Simulation summary

Within ωB97M-V//r2SCAN+rVV10, the reaction O-H* + Si2Cl6 → O-Si(SiCl3)Cl2* + HCl at a full inhibitor layer of (dimethylamino)trimethylsilane (bound by SiMe3(NMe2) + H* → SiC3H9* + C2H7N; 0.7 per nm²) on methylated amorphous SiO2 with 2.8 Si-CH3/nm² and 1.4 OH/nm² (model of SiOCH) (1.45 nm² of surface per supercell) (remark: not checked against measurements; one patch of a glass that a learned potential made; the slab may have a lower form) is found to have a transition-state level, with the zero of energy at the separated reactants of 0.82 eV, a barrier height measured from the adsorbed state of 1.40 eV, an inhibitor-induced shift in transition-state energy (inhibited minus uninhibited surface, each at its best site) of 0.53 eV, an E(adsorbed products) − E(separated reactants) of -0.45 eV and a net reaction energy with reactants and products at infinite separation of -0.13 eV.